{"compound": "a single Ru adatom on Mo(110) with Al in a quarter of its top layer", "method": "r2SCAN+rVV10", "remark": "this method missed its lab check on metal adatoms; the added element's arrangement is assumed", "adsorption energy from the free atom (negative if bound) [eV]": -5.911}
{"compound": "a single W adatom on Cu(111) under 3% of biaxial tension", "method": "RPBE", "remark": "the same calculation in r2SCAN+rVV10 missed its lab check on metal adatoms", "adsorption energy from the free atom (negative if bound) [eV]": -2.602}